Calculated properties

Ti2MoCN2 [P-3m1] was studied in MACE-MPA-0 (machine-learned potential), where its ΔHf equals -1.10 eV atom⁻¹.
Mn2ZnS3 [C2/m] (C2/m order) was studied in PET-OMat-S (machine-learned potential) (remark: not the ground state), where its polycrystalline transverse sound velocity equals 2.918 km s⁻¹ and its θD from the mean sound velocity equals 374.0 K.
Within DFT-LDA, rhombohedral MgPbZn3S5 [R3m, No. 160] (at the lattice parameters of MgCdZn3S5) is found to have a nearest-neighbor distance averaged over all atoms of 2.318 angstrom and an average distance from the Pb site to its 4 nearest neighbors of 2.712 angstrom.
Within HSE03, pyrochlore Sc2Si2O7 [Fd-3m] (at 6 GPa) is found to have a calculated band gap of 5.51 eV.
tetragonal ordered Ta0.5Nb0.5Ru [P4/mmm, No. 123] (+1.6% isotropic strain within the (001) plane) was studied in GGA-PBE, where its D(E) averaged from about 0.2 eV below to about 0.2 eV above EF equals 0.915 states/eV per atom and its mean Fermi velocity ⟨vF⟩ equals 3.621 10⁵ m/s.
Within optB88-vdW, tetragonal Ni6SbSe2 [I4mm, No. 107] is found to have a ΔHf of -0.16 eV atom⁻¹.
Within SevenNet-l3i5 (machine-learned potential), orthorhombic ordered Cd0.75Zn0.25F2 [Cmmm, No. 65] is found to have a ΔHf of -2.25 eV atom⁻¹.
Within PW91, Y2ScInN4 [Cm] (remark: doubtful: it includes the strain energy of another functional's geometry) is found to have a ΔHf of -1.26 eV atom⁻¹.